DFT results

crystal  symmetry  system  functional  remark  result
Mo2S3Te  #10  V_S^{×} defect (site 3 of 3), cell size N_atoms = 24  rVV10  -  calculated highest occupied to lowest unoccupied eigenvalue gap 0.000 eV
GaAl2Sb3  Cc  (010) surface, 6.5 Å film  DFT-LDA  doubtful: it includes the strain energy of another functional's geometry  surface formation energy 0.70 J m⁻²
PdNi4  #12  (100) face, 7.2 Å thick  GGA-PBEsol  -  workfunction 4.94 eV
Ba2IrNiZn6  #166  (11-20) face, 6.6 Å thick  r2SCAN meta-GGA  -  calculated Eg 0.00 eV
Ti2TaRu6Al3  #164  Ti_Al^{×} defect (site 1 of 2), cell size N_atoms = 36  r2SCAN meta-GGA  -  average outward displacement of the defect's nearest neighbors -0.015 Å; maximum host-atom displacement 0.049 Å
SnHf2MoS8  #12  Sn_Hf^{×} defect, 24-atom cell, μi = μi(pure element)  PET-MAD-S 1.6 (machine-learned potential)  -  formation enthalpy 3.91 eV
Mo2Ga2C  #194  substitutional vanadium on the Mo site, with 6.25% vanadium  GGA-PBEsol  -  DOS within ~0.4 eV of EF 0.437 states/eV per atom
SrAg9Zn3  #2  Sr_i^{×} defect, 26-atom cell, μi = μi(pure element)  r2SCAN meta-GGA  doubtful: the cell, or its vacuum, may be too small for this result  formation enthalpy 1.73 eV
WMo2Se3Te3  Cm  -  r2SCAN+D3(BJ)  -  directional harmonic mean hole mass ⟨1/mh*⟩⁻¹ 1.097 m₀
Ca5Ag  #123  (110) face, 10.7 Å thick  HSE06 hybrid DFT  doubtful: it includes the strain energy of another functional's geometry  surface formation energy 0.50 J m⁻²
pyrite-type IrO2  -  Cl_O defect, 1-in-16 replacement  HSE06 hybrid DFT  -  substitutional energy 2.76 eV
YB4  #127  Te_B defect (site 2 of 3), 1-in-32 replacement  r2SCAN meta-GGA  -  DOS within ~0.4 eV of EF 0.136 states/eV per atom
distorted perovskite SrHfS3  -  Pb_Sr defect, 1-in-8 replacement  GGA-PBEsol  -  substitutional energy 3.60 eV
PuRu2Si2  #139  Sc_Pu defect, 1-in-5 replacement  DFT-LDA  doubtful: it includes the strain energy of another functional's geometry  substitutional energy -0.45 eV
MgZn4O5  #160  N_O defect (site 4 of 5), with 20% nitrogen  r2SCAN meta-GGA  doubtful: the moment doesn't fit the electron count, so bands are partly filled on this k-mesh  calculated highest occupied to lowest unoccupied eigenvalue gap 0.000 eV
MgAuAg3  C2/c  Li substituting for Mg, 1 in 6  GGA-PBEsol  -  substitutional energy 0.22 eV
ScNbPd14  P4/mmm  Cd substituting for Pd (site 2 of 5), 1 in 28  PET-OMat-S (machine-learned potential)  -  substitutional energy -1.14 eV
AlVO4  #30  Br_O defect (next to 2 Al and 1 V), 1-in-16 replacement  r2SCAN+D3(BJ)-ATM  doubtful: differences from other cells or methods may come from unequal k-meshes, smearings or other settings  max. atomic spin moment ms 0.764 μB
In4AlP2Sb3  #8  -  HISS  -  calculated Eg 0.87 eV
Ca4Ir  #141  (001) face, 6.1 Å thick  GGA-PBEsol  -  calculated Eg 0.00 eV
CaMg3B16  #6  -  r2SCAN meta-GGA  -  directional harmonic mean hole mass ⟨1/mh*⟩⁻¹ 0.446 m₀; energy relative to the composition-weighted average of MgB4 and CaB4 in their Pnma forms 16.34 meV atom⁻¹
La8SiGe5  #82  Ga_Ge defect (site 2 of 2), 1-in-10 replacement  HSE06 hybrid DFT  -  DOS within ~0.4 eV of EF 0.368 states/eV per atom
perovskite BaHfS3  -  (001) face, 10.4 Å thick  HSE06 hybrid DFT  doubtful: the cells may differ in a second way, such as a distortion that only some of them made, so their differences needn't come from the stated change  ionisation energy 6.44 eV
MnAl2Ge  Cmcm  (001) surface, 3.9 Å film  GGA-PBEsol  -  net spin moment 0.07 μB per atom